Calculated properties

hexagonal AgLaPt4 [P-6m2, hexagonal]
functional: SG4
cell volume per atom: 19 Å³ per atom

hexagonal BPd3 [P6_322, hexagonal]
functional: r2SCAN
ΔEf: -0.3 eV/atom

triclinic AsIn3Te4Zn [P1, triclinic], cell parameters taken from ZnIn3AsSe4
functional: r2SCAN
lowest optical-branch frequency at the BZ center (negative for an imaginary mode): 57.19 cm⁻¹
average high-frequency dielectric constant: 10.24
orientationally averaged refractive index in the long-wavelength limit: 3.200

monoclinic Mo2O8PbSn [P2_1, monoclinic]
functional: PBEsol
remark: doubtful
electron effective mass: 4.26 m_0

monoclinic InNa2O4Y [P2/m, monoclinic], cell parameters taken from Na2YBiO4
functional: vdW-DF2
theoretical Eg (direct): 1.663 eV

ZnSiN2 [R3m], at 10 GPa
functional: r2SCAN
cell volume per atom: 10 Å³ per atom

monoclinic Br2ISc [C2/m, monoclinic], cell parameters taken from TlBr2I
functional: HISS
theoretical band gap Eg: 0.8 eV

rhombohedral Al2NP [R3m, rhombohedral], -1.5% equibiaxial strain in (0001)
functional: HSE06
cell volume per atom: 15 Å³ per atom

NbWB2 [Amm2]
functional: HSE06
mean density of states in a window of roughly ±0.2 eV centred on EF: 0.301 states/eV per atom
mean Fermi velocity ⟨vF⟩: 7.173 10⁵ m/s

orthorhombic CuFr2Li2Po4Zn [C222, orthorhombic]
functional: r²SCAN+rVV10
mean density of states in a window of roughly ±0.4 eV centred on EF: 0.462 states/eV per atom

face-centered cubic palladium
functional: LDA
mean linear expansion coefficient α at 300 K: 9.591 ×10⁻⁶ K⁻¹
mean Gruneisen parameter ⟨γ⟩ (300 K): 2.253
experimental value: linear thermal expansion coefficient = 11.9 10⁻⁶/K (273 to 373 K, mean coefficient), Grüneisen parameter = 2.23 (derived from expansion, compressibility and heat capacity)

tetragonal Nb2V [I4/mmm, tetragonal]
functional: HSE06
C44: -18.18 GPa